Simulation summary

1. cubic BAs, interstitial nitrogen diffusion, path: the lowest for long-range travel, charge +1: r2SCAN (remark: not checked against measurements) migration energy Em at ΔV/V0 = -1.5% (hydrostatic) 1.467 eV, migration energy Em at ΔV/V0 = +1.5% (hydrostatic) 1.499 eV, minimum hopping barrier among orientations at ε_biaxial = -2% in the (001) plane 1.591 eV, minimum hopping barrier among orientations at ε_biaxial = +2% in the (001) plane 1.555 eV, Em under [110] uniaxial stress at -1% strain (most favourable orientation) 1.537 eV, Em under [110] uniaxial stress at +1% strain (most favourable orientation) 1.448 eV
2. rutile GeO2 [P42/mnm], interstitial iron diffusion, path: the lowest for long-range travel along one line, charge +2: r2SCAN (remark: a change of spin could lower the barrier; the supercell may bias an open shell's anisotropy; not checked against measurements) migration energy Em at ΔV/V0 = -1.5% (hydrostatic) 0.726 eV, migration energy Em at ΔV/V0 = +1.5% (hydrostatic) 0.590 eV, migration energy at -2% biaxial strain in the (001) plane 0.801 eV, migration energy at +2% biaxial strain in the (001) plane 0.429 eV, Em under [100] uniaxial stress at -1% strain (most favourable orientation) 0.826 eV, Em under [100] uniaxial stress at +1% strain (most favourable orientation) 0.776 eV
3. rock-salt TaC [Fm-3m], tantalum-vacancy-assisted migration of tantalum-site zirconium, path: the lowest for long-range travel: PBEsol (remark: a rival form or path lies close; not checked against measurements) migration energy Em at ΔV/V0 = -1.5% (hydrostatic) 5.862 eV, migration energy Em at ΔV/V0 = +1.5% (hydrostatic) 5.395 eV, minimum hopping barrier among orientations at ε_biaxial = -2% in the (001) plane 5.803 eV, minimum hopping barrier among orientations at ε_biaxial = +2% in the (001) plane 4.694 eV, Em under [100] uniaxial stress at -1% strain (most favourable orientation) 5.541 eV, Em under [100] uniaxial stress at +1% strain (most favourable orientation) 5.421 eV
4. WC-type TaN, tantalum-vacancy-assisted migration of tantalum-site vanadium, path: the lowest for long-range travel within one plane: PBEsol (remark: not checked against measurements) migration energy Em at ΔV/V0 = -1.5% (hydrostatic) 3.582 eV, migration energy Em at ΔV/V0 = +1.5% (hydrostatic) 3.379 eV, migration energy at +2% biaxial strain in the (001) plane 3.127 eV, Em under [100] uniaxial stress at -1% strain (most favourable orientation) 3.427 eV, Em under [100] uniaxial stress at +1% strain (most favourable orientation) 3.390 eV